DFT results

Si–Si bond-breaking reaction between liquid water and an edge SiH2-Si unit of the H-saturated Si10 cage representing a silicon (100) facet, direct mechanism in pure water, no adduct, 3 extra explicit H2O; PBE0-D3(BJ)/SMD//B3LYP-D4 (remark: this method missed its lab check; no saddle was found, so a constrained structure stands in for it); Gibbs energy of the first transition state relative to the separated reactants (Si-O forms, Si-Si breaks and 2 H transfers, 25 °C) 126.8 kJ/mol
reaction HCl* + O* → OH* + Cl* on Ru/Si-terminated CsCl-type RuSi(110); rev-vdW-DF2; stretched Cl-H bond length in the TS geometry (bond breaking) 1.42 Å; H–O distance in the transition state, forming bond 1.39 Å; magnitude of the TS imaginary frequency with the slab atoms held fixed 209 cm⁻¹; net QTAIM charge on the adsorbate in the transition state -1.35 e; E_ZPE(TS) − E_ZPE(IS) -0.04 eV
electron-induced loss of a singly charged bromine cation from gas-phase LaBr3 leaving neutral LaBr2 and 2 free electrons; B2GP-PLYP-D3(BJ)//ωB97X-D3(BJ) (remark: not checked against measurements); thermodynamic energy threshold E_thr at 0 K 16.30 eV
Si(001)-2×1 surface with a single subsurface As atom beneath the reactive site, otherwise clean, reaction Cl* + H* → HCl(g) (recombinative desorption) at neighbouring atoms of two dimers in one row (Si-Cl and Si-H), 2.36 nm² slab cell; rev-vdW-DF2//r²SCAN+rVV10 (remark: not checked against measurements); reaction energy with products at infinite separation 2.61 eV
gas-phase dissociative ionization e⁻ + CuCp(CO) → CuCp⁺ + CO + 2 e⁻; r²SCAN-D4//ωB97X-D3(BJ) (remark: not checked against measurements); thermodynamic energy threshold E_thr at 0 K 9.96 eV
CH3CH2CH2CH* → CH3CH2CH2C* + H* on Al/Rh-terminated RhAl(110); RPBE//rev-vdW-DF2 (remark: not checked against measurements); Δ_rE for separately adsorbed species -0.21 eV
low-density amorphous structure of InGaZnO4 at 5.24 grams per cubic centimetre, Zn atom (bonded to 5 O at 1.99 to 2.19 Å) (the lower in coupling of 2 such), defect-free, melt-quenched sample 5; LAK on r²SCAN geometries (remark: such values missed their lab check; a learned potential made the glass); C_Q(⁶⁷Zn) -17.3 MHz
the gas-phase dissociation Si(NHMe)⁻ → Si + NHMe⁻; ωB97M-V//ωB97X-D3(BJ) (remark: not checked against measurements; a ground state's spin is unsure; the ion is at best metastable); E_diss at 0 K 3.76 eV
sellaite (MgF2), interstitial Cl; DD-RSH-CAM (remark: a lower state may be missing; the host's gap may be too wide; this method missed its lab check); charge-state transition level (+/−) referenced to the VBM 6.56 eV; charge-state transition level (+/−) under the CBM 7.65 eV
hydroxylated rutile SnO2(110), with 4.7 terminal OH and 4.7 bridging OH per nm², after adsorbing 1.6 HF per nm², lateral cell area of 1.29 nm²; r²SCAN+rVV10 (remark: sensitive to the slab's thickness); broken back-bond count per simulation cell 0.0
reaction Co(Me-amd)2* → Co(Me-amd)* + Me-amd* on Al/Co-terminated CoAl(110), Me-amd: N,N'-dimethylacetamidinate; rev-vdW-DF2 (remark: this method puts whole depositions too far uphill); Δ_rE for separately adsorbed species -0.09 eV
HCl on an initially clean (110) surface of InP, 0.68 intact molecules per nm²; RPA@PBEsol//r²SCAN+rVV10 (remark: not checked against measurements; at best metastable, as a reacted form is lower in r2SCAN+rVV10); adsorption energy, negative when adsorption is favourable -0.25 eV
a-In–Ga–Zn–O with cation ratio In:Ga:Zn = 2:2:1, Zn atom (bonded to 4 O; 2.60 Å from the defect) at interstitial H (charge +1; as a hydroxyl; nearest metals Ga at 2.4 Å, In at 2.5 Å, Ga at 2.5 Å, Zn at 2.6 Å and Ga at 2.9 Å); HSE06 on r²SCAN geometries (remark: such values missed their lab check; a learned potential made the glass); C_Q(⁶⁷Zn) 15.0 MHz
magnesium-doped wurtzite ZnO (4.17% of cation sites), fully relaxed, single Zn46Mg2O48 SQS, single domain; DFT (LDA) (remark: not checked against measurements); piezoelectric coefficient e33 1.33 C/m²; piezoelectric coefficient e31 -0.69 C/m²; piezoelectric coefficient e15 -0.53 C/m²; thin-film piezoelectric stress constant e31,f (clamped) -1.38 C/m²
Cl-covered Ir(111) (1.0 Cl atoms per nm² on the terrace), etch step *IrCl2 + *Cl → IrCl3(g) (the Ir is an adatom, and takes Cl from the terrace), lateral cell area of 1.02 nm²; r²SCAN+rVV10 (remark: not checked against measurements; other bonds change too; the initial surface has a lower form; the open-shell product is less sure); ΔE_rxn (to separated products) 4.76 eV
clean TiN(100), bis(cyclopentadienyl)ruthenium adsorbed on a full inhibitor layer of aniline (bound by aniline → C6H6N* + ½ H2; 4.5 per nm²), lateral cell area: 1.78 nm²; transition-state theory on rev-vdW-DF2//r²SCAN+rVV10 (remark: not checked against measurements; its electronic state is in doubt; with estimated vibrations); Arrhenius activation energy for molecular desorption (250 °C) 0.36 eV; log10 of the rate constant for non-dissociative desorption in s⁻¹ at 150 °C 11.9; log10 of the rate constant for non-dissociative desorption in s⁻¹ at 250 °C 12.8
cubic BAs, As vacancy, most stable configuration of each charge state; DFT-HSE06 (remark: the same atoms are lower as another defect; not checked against measurements); charge-state transition level (+/0) referenced to the VBM 0.86 eV; pressure coefficient of ε(+1/0) − E_V -7 meV/GPa; pressure coefficient of E_C − ε(+1/0) 0 meV/GPa
pseudomorphic In0.5Ga0.5P on GaAs(001), mean line of the regular Ga atoms inside the In0.5Ga0.5P in a stack; r²SCAN ΔSCF on HSE06 geometries (remark: one small model of the interface; the alloy is an ordered stand-in; includes this model's interface dipole); Ga 2p binding energy relative to gas-phase GaCl3 (solid referenced to the GaAs valence band maximum, gas to the vacuum level) -9.27 eV
the (321) twin boundary in θ-CuAl2; r²SCAN + Landauer transport (remark: this method missed its lab check on pure metals' clean boundaries; may include another fault beside the boundary); area-normalized resistance 1.16 fΩ m²; mean probability of electron backscattering at the interface 52.0 %; Landauer conductance per unit cross-sectional area 0.4482 ×10¹⁵ S/m²
gaseous Hf(OMe)4(NCMe), name: (acetonitrile)tetramethoxohafnium; binary-encounter-Bethe (BEB) theory on Hartree-Fock orbitals with an ωB97M-V threshold (remark: not checked against measurements; Hartree-Fock's electronic state may differ from DFT's); total EI cross section (10 eV) 0.230 Å²; total EI cross section (12 eV) 1.01 Å²; total EI cross section (15 eV) 3.15 Å²; total EI cross section (20 eV) 8.43 Å²; total EI cross section (30 eV) 17.2 Å²; total EI cross section (50 eV) 25.2 Å²
aqueous cleavage of the Sn-O bond of Sn(OH)3-OGa(OH)2(H2O) (a cluster model of an oxide of In, Ga, Zn or Sn, such as IGZO or ITO) by acid hydrolysis with H3O⁺, with 3 extra water molecules treated explicitly, 1 mol L⁻¹ etchant, via hydrolysis; B3LYP-D4/C-PCM (remark: this method missed its lab check; the metal has fewer neighbors than in many solids, so may react far more easily than its film; the metal may hold too few waters; ωB97M-V's barriers on metals are below measured ones; forms with a further bridge, which can be much lower, were left out); free energy difference at 25 °C between the two points that fix the ωB97M-V barrier (upper minus lower) 37.8 kJ/mol
aq. reaction producing CH3COOH + Si(OH)2(GeH3)(SiH3) from CH3C(O)OOH + SiH(OH)(GeH3)(SiH3), in pure water, 1 M undissociated molecules, continuum solvation only; ωB97M-V/SMD//B3LYP-D4 (remark: checked against only a few measurements); Gibbs free energy of reaction at 25 °C -436.4 kJ/mol; electronic reaction energy -444.1 kJ/mol
Li adatom on free-standing graphene with a 21.8° tilt grain boundary of pentagon-heptagon pairs, in its adsorbed configuration; r²SCAN+rVV10 (remark: this method missed its lab check); out-of-plane distance from the centre plane of the sheet 1.83 Å
C7H6N2 in aqueous solution, singlet, protonated at ring N; ligand, in any protonation state: benzimidazole; ωB97M-V/SMD//B3LYP-D4 with no outer waters; IAO charge on the most negative donor atom -0.49 e; highest IAO charge on any H atom 0.364 e